## BeCd3TeS3 in R3m, on the lattice of BeHg3TeS3
DFT-HSE06 results
calculated band gap: 2.00 eV

## ScZrRuCu in #216
DFT-HSE06 results
calculated band gap: 0.00 eV